HISS gives a complex of H at an interstitial site and a S atom occupying an O lattice site (H_i–S_O) in m-HfO2 (on the O site with 3 Hf neighbours at a mean 2.08 Å, net spin 1 μB at charge 0 and 0 μB at charge -1) (remark: one charge is never the lowest (negative U); such values missed their lab check) a photon energy of vertical emission on electron capture at charge 0, if radiative of 1.13 eV and a vertical photoionization energy for electron emission from charge state -1 of 4.90 eV.

HSE06 hybrid DFT predicts that a complex of a vacancy on the Si sublattice and a P atom occupying a Si lattice site (V_Si–P_Si) in alpha-quartz SiO2 (P3221) (net spin 2 μB at charge +1 and 1 μB at charge 0) (remark: such energies were too low in their lab check) has a photon energy of vertical emission on electron capture at charge +1, if radiative of 0.83 eV, a vertical photoionization energy for electron emission from charge state 0 of 7.58 eV, a vertical emission energy for radiative capture of a hole by the defect in charge state 0 of 0.24 eV and a vertical photoionization energy for hole emission from charge state +1 of 6.99 eV.